Compound	Space group	System	Method	Remark	Result	experiment
Hf2TiS6	C2/m	sheet, 2 layers	GLLB-SC	-	directionally averaged hole effective mass (harmonic mean) 0.271 m0	-
CdInGaO4	Imma	neutral Cd-on-In antisite, 28-atom cell	DFT (PBEsol)	doubtful: a missing or small moment may come from starting with too little spin, or none	net magnetic moment of the simulation cell (spin only) 0.000 μ_B; largest on-site spin moment 0.000 μ_B	-
SnSi4C3Ge2	R3m	(11-20) surface, 3.5 Å film	r2SCAN meta-GGA	-	E_vac − E_VBM 4.82 eV	-
Mg4O5Zn	C2/m	-	PBE+D3	doubtful: it includes the strain energy of another functional's geometry	formation energy from the elements -2.56 eV/atom	-
N2TiZr	P4/mmm	neutral titanium antisite on the zirconium site (Ti_Zr), 32-atom cell	DFT (PBE)	-	mean outward relaxation of the nearest neighbours around the defect -0.048 Å; largest host-atom relaxation distance 0.050 Å	-
AlInN2	P3m1	-	r2SCANh	-	calculated VBM–CBM gap 2.18 eV	Al0.5In0.5N (alloy, wurtzite, P63mc): optical gap 2.56 eV (film, sputtered on sapphire, degenerate n-type 10^20-10^21 cm-3, Burstein-Moss shifted)
Co7Ge6Zr4	Im-3m	substitutional tantalum on the zirconium site (Ta_Zr), 1 in 8	SCAN	doubtful: it includes the strain energy of another functional's geometry	substitution energy 1.67 eV	-
w-boron nitride (10-10) surface	P6_3mc	8.9 Å film	HSE06@PBE	-	calculated VBM–CBM gap 5.21 eV	bulk BN (hexagonal, P63/mmc): band gap 5.9 eV
AsCs2PZr (100) surface	Immm	10.4 Å film	DFT-LDA	-	mean density of states in a window of roughly ±0.2 eV centred on EF 0.843 states/eV per atom	-
L12 PtNi3	Pm-3m	-	DFT (PBEsol)	-	mean density of states in a window of roughly ±0.2 eV centred on EF 1.621 states/eV per atom; degree of spin polarisation around EF -69.50 %; largest on-site spin moment 0.722 μ_B	-
MgPdO2	R-3m	(10-10) surface, 5.3 Å film	DFT (PBEsol)	-	⟨dNN⟩ 1.947 Å; slab thickness between the outermost nuclei 4.832 Å; min. internuclear distance 1.902 Å	-
zirconium nitride (10-10) surface	P6_3/mmc	5.5 Å film	r2SCAN meta-GGA	-	mean density of states in a window of roughly ±0.2 eV centred on EF 0.334 states/eV per atom	-
ferroelectric lithium niobate (11-20) surface	-	7.7 Å film	r2SCAN meta-GGA	-	E_surf 1.32 J/m2	-
zinc-blende mercury sulfide (110) surface	-	10.4 Å film	DFT (PBEsol)	-	E_vac − E_VBM 5.49 eV	HgS (phase not stated): ionisation energy 5.9 eV (photoelectric threshold)
Al2Ce2GeSi	Imm2	-	DFT (PBE)	-	unit-cell parameter a 4.218 Å; cell length b 4.234 Å; unit-cell edge length c 14.73 Å; crystallographic density Dx 5.492 g/cm3; ⟨dNN⟩ 2.693 Å; min. internuclear distance 2.420 Å	-
ScAlN2	P4/mmm	(110) surface, 4.3 Å film	r2SCAN meta-GGA	doubtful: it includes the strain energy of another functional's geometry	E_surf 1.17 J/m2	-
A15 Nb3Al	Pm-3n	Mg substituting for Al, 12.5% Mg	r2SCAN meta-GGA	-	mean density of states in a window of roughly ±0.4 eV centred on EF 1.192 states/eV per atom	-
AuCdSn2 (10-10) surface	P-3m1	3.9 Å film	DFT (PBE)	-	mean density of states in a window of roughly ±0.2 eV centred on EF 0.524 states/eV per atom	-
PtRh (110) surface	P4/mmm	9.6 Å film	DFT (PBEsol)	-	WF 5.52 eV	-
IrNi3	Pm-3m	-	SevenNet-l3i5 (machine-learned potential)	-	isotropic shear modulus μ (Hill approximation) 95.78 GPa; E_VRH 255.2 GPa; ΔH_mix from the Fm-3m end members Ir and Ni 53.24 meV/atom; isotropic Poisson ratio (VRH) 0.333; polycrystalline longitudinal sound velocity 5.393 km/s; S-wave velocity of the polycrystalline material 2.701 km/s	-
Cd5Se4Te	I-4m2	-	bond-order (force field)	-	C44 24.22 GPa; isotropic Poisson ratio (VRH) 0.327; polycrystalline longitudinal sound velocity 3.604 km/s; S-wave velocity of the polycrystalline material 1.827 km/s; θD from the mean sound velocity 199.0 K	-
NNbTa	P31m	substitutional oxygen on the nitrogen site (O_N) (site 2 of 2), 1 in 9	r2SCAN meta-GGA	-	mean density of states in a window of roughly ±0.4 eV centred on EF 0.402 states/eV per atom	-
iron palladium (11-20) surface	R-3m	5.4 Å film	DFT (PBEsol)	-	magnetic moment per atom 1.69 μ_B/atom	-
O6ScSr2Ta	Fm-3m	-	DFT (PBEsol)	doubtful	directionally averaged hole effective mass (harmonic mean) 1.252 m0	-